LiBiTi2O6 (P4mm) by DFT-r2SCAN (remark: doubtful) -> electron effective mass 1.09 mₑ
B3 beryllium telluride, -1.5% [110] uniaxial strain by DFT-PBEsol -> average volume per atom 21.9 Å^3/atom
ordered Mg0.2Zn0.8Se0.8Te0.2 (Imm2) by TM -> theoretical band gap 1.35 eV
Ag3BiSe4 (P-43m) by DFT-HSE06 -> electronic DOS in a window of about ±0.2 eV centered on the Fermi energy 0.267 states/eV per atom
CoB (Cmcm) by DFT-r2SCAN (remark: without LO-TO splitting) -> highest-frequency Γ mode without LO–TO splitting 711 cm-1
CaYCuAl (F-43m), at the lattice parameters of CaYCuGa by PBEsol+SOC -> electronic DOS in a window of about ±0.2 eV centered on the Fermi energy 0.620 states/eV per atom, average band velocity magnitude at E_F 4.512 10⁵ m/s
LuHBrI (P6_3mc) by DFT (LDA) (remark: without LO-TO splitting) -> highest-frequency Γ mode without LO–TO splitting 1109 cm-1
As2S2Te (R3m) by rVV10 (remark: without LO-TO splitting) -> highest-frequency Γ mode without LO–TO splitting 265 cm-1
Sr2CaAg (P4mm) by DFT-HSE06 (remark: doubtful: it includes the strain energy of another functional's geometry) -> heat of formation -0.10 eV per atom
Ba2Sc2O5 (P4/mmm), under 6 GPa by DFT-HSE06 -> min. optical phonon freq. at Γ (imag. as negative) 91.72 cm-1
CrO2 (Pa-3) by DFT-PBEsol -> net spin moment 0.67 μB/atom; vs experiment: CrO2 (P42/mnm): saturation moment per atom 0.67 μB (approximate)
ordered Ba0.75Ca0.25Se (P4/mmm), -3% [110] uniaxial strain by PET-OMat-S (machine-learned potential) -> average volume per atom 34.3 Å^3/atom
Lu2NbVO8 (I-4) by DFT-HSE06 -> heat of formation -3.20 eV per atom
monoclinic ZrO2 (P21/c), at 10 GPa by HSE06+BSE -> refractive index n at 589 nm with electron-hole interaction 2.330; vs experiment: ZrO2 (monoclinic, P21/c) at ambient pressure: refractive index 2.13 (at 589 nm)
K3ScCl6 (R-3), +2.4% uniaxial strain along [0001], other dimensions held by HSE12 -> min. optical phonon freq. at Γ (imag. as negative) 54.68 cm-1
Mn2OSe (Fdd2) by DFT-r2SCAN -> harmonic average of the effective mass of holes over crystal directions 2.218 mₑ, maximum local spin moment 4.013 μ_B